Calculated properties

Formula & Case & Method & Remark & Result \\
\hline
low-density a-InGaZnO4 model with ρ = 5.24 g·cm⁻³ & O atom (neighbours Ga at 1.86 Å (which has 4 O), Ga at 2.02 Å (5 O), In at 2.24 Å (6 O), In at 2.37 Å (5 O); 3.37 Å from the defect) at an O vacancy (charge 0; the missing O was bonded to 2 Ga and 1 Zn; nearest metals Zn at 1.5 Å, Ga at 1.5 Å, Ga at 2.6 Å, In at 3.3 Å and In at 3.8 Å), 1 eV smearing, energy calibration from the experimental ZnO peak position & r²SCAN with a full core hole & not checked against measurements; a learned potential made the glass; includes a lasting rearrangement of the glass & peak cross-section of the O K-edge absorption (1st of 3 peaks) 1.00 Mb; peak cross-section of the O K-edge absorption (2nd of 3 peaks) 0.77 Mb; peak cross-section of the O K-edge absorption (3rd of 3 peaks) 0.78 Mb \\
amorphous 3:2:1 indium-gallium-zinc oxide & O atom (neighbours Ga at 1.89 Å (which has 4 O), In at 2.22 Å (6 O), Zn at 2.25 Å (5 O), In at 2.46 Å (6 O), In at 2.54 Å (4 O); 3.01 Å from the defect) at an O vacancy (charge 0; the missing O was bonded to 1 In, 1 Ga and 1 Zn; nearest metals In at 1.8 Å, Ga at 2.5 Å, Zn at 2.6 Å, Zn at 2.7 Å and In at 3.3 Å), 1 eV smearing, energy calibration from the experimental ZnO peak position & r²SCAN with a full core hole & not checked against measurements; a learned potential made the glass; it may ionize in a larger cell & peak cross-section of the O K-edge absorption (1st of 4 peaks) 0.80 Mb; peak cross-section of the O K-edge absorption (2nd of 4 peaks) 0.88 Mb; peak cross-section of the O K-edge absorption (3rd of 4 peaks) 0.80 Mb; peak cross-section of the O K-edge absorption (4th of 4 peaks) 0.55 Mb \\
amorphous 2:3:1 indium-gallium-zinc oxide & O atom (of a hydroxyl; neighbours Zn at 2.08 Å (which has 5 O), In at 2.23 Å (6 O), In at 2.28 Å (7 O); H at 0.973 Å; 0.97 Å from the defect) at interstitial H (charge +1; as a hydroxyl; nearest metals Zn at 2.5 Å, In at 2.7 Å, Zn at 2.7 Å, In at 2.8 Å and Ga at 3.1 Å), 1 eV smearing, energy calibration from the experimental ZnO peak position & r²SCAN with half a core hole & not checked against measurements; a learned potential made the glass; includes a lasting rearrangement of the glass & peak cross-section of the O K-edge absorption (1st of 2 peaks) 0.58 Mb; peak cross-section of the O K-edge absorption (2nd of 2 peaks) 1.35 Mb \\
amorphous gallium-zinc oxide (2:1 Ga:Zn) & O atom (neighbours Ga at 1.85 Å (which has 4 O), Ga at 1.86 Å (4 O), Ga at 1.93 Å (3 O); 3.13 Å from the defect) at an O vacancy (charge 0; the missing O was bonded to 3 Ga; nearest metals Ga at 1.4 Å, Ga at 1.6 Å, Ga at 2.3 Å, Ga at 3.4 Å and Zn at 3.4 Å), 1 eV smearing, energy calibration from the experimental ZnO peak position & r²SCAN with half a core hole & not checked against measurements; a learned potential made the glass & peak cross-section of the O K-edge absorption (1st of 3 peaks) 1.02 Mb; peak cross-section of the O K-edge absorption (2nd of 3 peaks) 1.40 Mb; peak cross-section of the O K-edge absorption (3rd of 3 peaks) 0.48 Mb \\
amorphous 1:1:2 indium-gallium-zinc oxide & O atom (of a hydroxyl; neighbours Zn at 1.99 Å (which has 4 O), In at 2.27 Å (6 O), In at 2.36 Å (6 O); H at 0.967 Å; 0.97 Å from the defect) at interstitial H (charge +1; as a hydroxyl; nearest metals Zn at 2.4 Å, In at 2.6 Å, In at 2.7 Å, Zn at 2.9 Å and Zn at 3.0 Å), 1 eV smearing, energy calibration from the experimental ZnO peak position & r²SCAN with a full core hole & not checked against measurements; a learned potential made the glass & peak cross-section of the O K-edge absorption (1st of 3 peaks) 1.34 Mb; peak cross-section of the O K-edge absorption (2nd of 3 peaks) 0.81 Mb; peak cross-section of the O K-edge absorption (3rd of 3 peaks) 0.74 Mb \\
amorphous 1:4:1 indium-gallium-zinc oxide & O atom (neighbours Ga at 1.86 Å (which has 4 O), In at 2.05 Å (5 O), In at 2.16 Å (5 O)), quenched structure 7, no defects, broadening of 1 eV, energy axis shifted so the ZnO peak matches experiment & r²SCAN with half a core hole & not checked against measurements; a learned potential made the glass & peak cross-section of the O K-edge absorption (1st of 4 peaks) 0.72 Mb; peak cross-section of the O K-edge absorption (2nd of 4 peaks) 1.06 Mb; peak cross-section of the O K-edge absorption (3rd of 4 peaks) 1.09 Mb; peak cross-section of the O K-edge absorption (4th of 4 peaks) 0.54 Mb \\
amorphous 2:1:3 indium-gallium-zinc oxide & O atom (neighbours Ga at 1.86 Å (which has 4 O), Zn at 1.96 Å (4 O), Zn at 2.05 Å (4 O), In at 2.26 Å (6 O)), quenched structure 3, no defects, broadening of 1 eV, energy axis shifted so the ZnO peak matches experiment & r²SCAN with a full core hole & not checked against measurements; a learned potential made the glass & peak cross-section of the O K-edge absorption (1st of 2 peaks) 1.08 Mb; peak cross-section of the O K-edge absorption (2nd of 2 peaks) 0.94 Mb \\
amorphous In-Ga oxide (In:Ga = 1:5) & O atom (neighbours Ga at 1.88 Å (which has 5 O), Ga at 1.88 Å (5 O), Ga at 1.97 Å (5 O)), defect-free, quenched sample 4, 1 eV broadening, energy scale calibrated to ZnO's measured peak & r²SCAN with a full core hole & not checked against measurements; a learned potential made the glass & peak cross-section of the O K-edge absorption (1st of 2 peaks) 1.36 Mb; peak cross-section of the O K-edge absorption (2nd of 2 peaks) 0.83 Mb \\
amorphous gallium-zinc oxide (5:1 Ga:Zn) & O atom (neighbours Ga at 1.77 Å (which has 4 O), Ga at 1.79 Å (4 O)), quenched structure 2, no defects, broadening of 1 eV, energy axis shifted so the ZnO peak matches experiment & LAK with a full core hole on r²SCAN geometries & not checked against measurements; a learned potential made the glass & peak cross-section of the O K-edge absorption (1st of 3 peaks) 0.93 Mb; peak cross-section of the O K-edge absorption (2nd of 3 peaks) 0.81 Mb; peak cross-section of the O K-edge absorption (3rd of 3 peaks) 0.42 Mb \\